First-principles data

formula & symmetry & method & average Bader charge of Y [e] & average Bader charge of Pd [e] & average Bader charge of Si [e] \\
\hline
YPd$_6$Si$_4$ & P-6m2, No. 187 & DFT-r2SCAN & 1.77 & -0.61 & 0.47 \\